Formula; Symmetry; Case; experimental value; Method; Result
Ga2S3; R3m; -; Ga2S3 (α, monoclinic, Cc): optical gap 3.44 eV; hybrid DFT (HSE06); theoretical least direct gap 2.95 eV
PaB12; Fm-3m; wavelength: 633, thickness: 10; -; DFT (r2SCAN); "least plasma energy over polarisations 4.56 eV; reflectance at 633 nm 31 %; plasmonic quality −ε1/ε2 at 633 nm 0.00; lightness L* 65; redness a* -3; yellowness b* -6"
HfClF3; P-1; -; -; r²SCAN+rVV10; static permittivity 6.2
InHgSbTe; R3m; -; -; PBEsol, Reuss's bound at 300 K; Reuss bulk modulus at 300 K by PBEsol 40.7 GPa